Calculated properties

Crystal	Space group	Case	Theory	Remark	Work function [eV]
LuSn2	-	(001) film, about 8 Å thick, with Y for the outermost Lu	DFT-r2SCAN	-	3.77
Hf3Pd2NiGaAl2	-	(010) film, about 12 Å thick ({10-10} on the underlying hexagonal axes), with Pt for the outermost Pd	DFT-PBEsol	-	4.24
tetragonal FePt2	I4_1/amd	(001)-oriented surface, slab thickness = 11.5 Å	DFT (LDA)	-	5.18
monoclinic ScGe2Sb3Te8	Cm	2D slab, 2-layer	DFT-PBEsol	doubtful	4.47
tetragonal ErIr2Si2	I4/mmm	(100)-oriented surface, slab thickness = 4.0 Å	DFT-r2SCAN	doubtful	4.55
Ta2VW3	P4/mmm	(110) surface, 8.9 Å film	DFT-PBEsol	-	4.83
orthorhombic CoNi5	Cmmm	(100)-oriented surface, slab thickness = 10.4 Å	r2SCAN+rVV10	-	4.92
tetragonal VW4Si3	I4/mcm	(101)-oriented surface, slab thickness = 8.6 Å	HISS	-	4.52
TaPd	P4/nmm	(110) surface, 7.0 Å film	DFT-PBEsol	-	4.59
tetragonal Zr2Ge	P4/nmm	(001)-oriented surface, slab thickness = 7.7 Å	DFT-HSE06	-	2.92
full-Heusler ScPd2Sn	-	(110)-oriented surface, slab thickness = 9.2 Å	r2SCAN+SOC	-	4.00
Pt5Zn2Al	Pbam	(100) surface, 13.5 Å film	DFT-PBEsol	-	4.99
hexagonal VAu3	P6_3/mmc	(0001)-oriented surface, slab thickness = 9.2 Å	DFT-r2SCAN	not the ground state	4.70
rhombohedral Y4N3	R-3m	(11-20)-oriented surface, slab thickness = 6.9 Å	DFT-HSE06	-	3.01
orthorhombic YbAu3	Pmmn	(100)-oriented surface, slab thickness = 4.9 Å	BEEF-vdW	-	4.55
orthorhombic Pd3In2As	Cmc2_1	(010)-oriented surface, slab thickness = 10.2 Å	DFT-PBEsol	-	4.45
tetragonal TiPd4	I4/m	(001)-oriented surface, slab thickness = 5.8 Å	DFT (LDA)	-	4.64
RhCu5	P4/mmm	(110) surface, 7.3 Å film	DFT-HSE06	-	4.57
orthorhombic Ti2BN	Cmcm	(100)-oriented surface, slab thickness = 6.2 Å	DFT-HSE06	-	3.67
Ti5Co6Cu	Immm	(001) surface, 6.0 Å film	DFT-HSE06	-	4.62
monoclinic NbW2S4Te2	Cm	2D slab, number of layers: 1	rev-vdW-DF2	-	5.41
orthorhombic Sc3NiC4	Immm	(100)-oriented surface, slab thickness = 6.8 Å	DFT-HSE06	-	3.74
Mg4Ag5Sn	P4/mmm	(110) surface, 9.6 Å film	DFT-HSE06	-	4.05
cubic DyPd2In	Fm-3m	(110)-oriented surface, slab thickness = 4.7 Å	DFT-PBEsol	-	3.26
HfTaAu	P4/nmm	(100) surface, 6.9 Å film	DFT-PBEsol	-	3.91
trigonal HfZr2C3	P-3m1	(10-10)-oriented surface, slab thickness = 8.5 Å	r2SCAN+rVV10+SOC	-	3.66
copper niobate	-	film with its surfaces parallel to the (100) planes, thickness ≈ 11 Å, indices referred to the ordered cell, Se substituted for the outermost O	DFT-PBEsol	-	5.38
orthorhombic ZrPdIn2	Cmcm	(001)-oriented surface, slab thickness = 10.4 Å	HISS	-	4.19
tetragonal Hf5Rh4Cu	P4/mmm	(110)-oriented surface, slab thickness = 4.6 Å	DFT-PBEsol	-	3.98
ScHfIrPd	F-43m	(110) surface, 6.9 Å film	DFT-PBEsol	-	4.00
hexagonal NbPdSi	P-62m	(10-10)-oriented surface, slab thickness = 14.8 Å	mBEEF	-	4.39
tetragonal Pd5Zn4Al	P4/mmm	(101)-oriented surface, slab thickness = 9.0 Å	HISS	-	4.14